DFT results

formula & system & theory & remark & phonon thermal conductivity at 300 K and a defect density of 1 × 10¹⁷ cm⁻³ [W m⁻¹ K⁻¹] & phononic thermal conductivity at 300 K with 1 × 10¹⁸ defects per cubic centimeter [W m⁻¹ K⁻¹] & lattice thermal conductivity (LTC) with 1 × 10^19 defects/cm^3 at T = 300 K [W m⁻¹ K⁻¹] & lattice contribution to the thermal conductivity at 300 K with 1 × 10²⁰ defects per cm³ [W m⁻¹ K⁻¹] & phonon heat conductivity for 1 × 10²¹ defects per cubic centimeter at 300 K [W m⁻¹ K⁻¹] \\
\hline
zinc-blende SiC & interstitial Na, defect charge +1, carrier-phonon scattering not included & PBEsol (partly with r2SCAN force constants) + T-matrix and Boltzmann transport & the same calculation in r2SCAN missed its lab check on dopants that give free carriers; the defect's scattering is probably a little low; may not be converged in the phonon mesh & 482 & 475 & 419 & 254 & 116 \\